Computed values

La₆Au₂In (space group Immm, no. 71) by r²SCAN => intraband plasma frequency 1.89 eV, rms electron group velocity at EF 1.87 ×10⁵ m/s, ρ0λ product 28.2 ×10⁻¹⁶ Ω m², lowest Drude plasma frequency 1.74 eV, ħω_p (max) 2.14 eV, product of resistivity and electron mean free path along the most favourable axis 22.8 ×10⁻¹⁶ Ω m²
PrBi (space group P4/mmm) by r2SCAN+rVV10 => intraband plasma frequency 3.82 eV, rms electron group velocity at EF 7.72 ×10⁵ m/s, ρ0λ product 28.5 ×10⁻¹⁶ Ω m², lowest Drude plasma frequency 2.52 eV, ħω_p (max) 5.57 eV, product of resistivity and electron mean free path along the most favourable axis 15.3 ×10⁻¹⁶ Ω m²
Rh₄CuAl₃ (space group Pmmm, no. 47) by r²SCAN => intraband plasma frequency 4.24 eV, rms electron group velocity at EF 4.55 ×10⁵ m/s, ρ0λ product 13.6 ×10⁻¹⁶ Ω m², lowest Drude plasma frequency 4.06 eV, ħω_p (max) 4.46 eV, product of resistivity and electron mean free path along the most favourable axis 11.7 ×10⁻¹⁶ Ω m²
Pb₂AsAt (space group R3̄m, no. 166) by r2SCAN+rVV10 => intraband plasma frequency 0.84 eV, rms electron group velocity at EF 4.61 ×10⁵ m/s, ρ0λ product 350 ×10⁻¹⁶ Ω m², lowest Drude plasma frequency 0.71 eV, ħω_p (max) 0.90 eV, product of resistivity and electron mean free path along the most favourable axis 323 ×10⁻¹⁶ Ω m²
Y₃Pt₃In₂Sn (space group Amm2, no. 38) by r²SCAN => intraband plasma frequency 3.76 eV, rms electron group velocity at EF 5.01 ×10⁵ m/s, ρ0λ product 19.7 ×10⁻¹⁶ Ω m², lowest Drude plasma frequency 2.51 eV, ħω_p (max) 5.27 eV, product of resistivity and electron mean free path along the most favourable axis 9.99 ×10⁻¹⁶ Ω m²
UNiAs₂ (space group P4/nmm, no. 129) by r²SCAN => intraband plasma frequency 2.51 eV, rms electron group velocity at EF 2.88 ×10⁵ m/s, ρ0λ product 26.1 ×10⁻¹⁶ Ω m², lowest Drude plasma frequency 1.44 eV, ħω_p (max) 2.90 eV, product of resistivity and electron mean free path along the most favourable axis 20.5 ×10⁻¹⁶ Ω m²
Ba₂Pt₆AsP (space group R3̄m, no. 166) by r²SCAN => intraband plasma frequency 3.10 eV, rms electron group velocity at EF 4.17 ×10⁵ m/s, ρ0λ product 22.6 ×10⁻¹⁶ Ω m², lowest Drude plasma frequency 2.10 eV, ħω_p (max) 3.49 eV, product of resistivity and electron mean free path along the most favourable axis 18.4 ×10⁻¹⁶ Ω m²
Cs₂RbCr₂Cl₇ (space group I4/mmm, no. 139) by r2SCAN+U+rVV10 => intraband plasma frequency 1.57 eV, rms electron group velocity at EF 3.35 ×10⁵ m/s, ρ0λ product 85.9 ×10⁻¹⁶ Ω m², lowest Drude plasma frequency 0.14 eV, ħω_p (max) 1.92 eV, product of resistivity and electron mean free path along the most favourable axis 57.5 ×10⁻¹⁶ Ω m²
Zr₆CuAg (space group I4/mmm, no. 139) by r²SCAN => intraband plasma frequency 3.20 eV, rms electron group velocity at EF 3.75 ×10⁵ m/s, ρ0λ product 20.0 ×10⁻¹⁶ Ω m², lowest Drude plasma frequency 2.71 eV, ħω_p (max) 3.42 eV, product of resistivity and electron mean free path along the most favourable axis 17.1 ×10⁻¹⁶ Ω m²
K₄CePa₃O₁₂ (space group Im3̄m, no. 229) by r²SCAN => intraband plasma frequency 2.04 eV, rms electron group velocity at EF 2.55 ×10⁵ m/s, ρ0λ product 33.7 ×10⁻¹⁶ Ω m²
Sc₂Mo₄In₃C₃ (space group C2/c, no. 15) by r²SCAN => intraband plasma frequency 2.10 eV, rms electron group velocity at EF 2.26 ×10⁵ m/s, ρ0λ product 26.9 ×10⁻¹⁶ Ω m², lowest Drude plasma frequency 1.83 eV, ħω_p (max) 2.32 eV, product of resistivity and electron mean free path along the most favourable axis 22.0 ×10⁻¹⁶ Ω m²
PrFe4B4 (space group P42/n) by r²SCAN => intraband plasma frequency 1.14 eV, rms electron group velocity at EF 1.19 ×10⁵ m/s, ρ0λ product 48.4 ×10⁻¹⁶ Ω m², lowest Drude plasma frequency 1.08 eV, ħω_p (max) 1.25 eV, product of resistivity and electron mean free path along the most favourable axis 44.3 ×10⁻¹⁶ Ω m²